DFT results

Compound & Case & Functional & Remark & Transition level above valence band (0/-1) [eV] & Transition level below conduction band (0/-1) [eV] \\
\hline
monoclinic HfO2 & Nb-S pair (Nb_{Hf}–S_{O}) & HSE06 & a level of Nb_Hf–S_O may be missing & 4.27 & 1.41 \\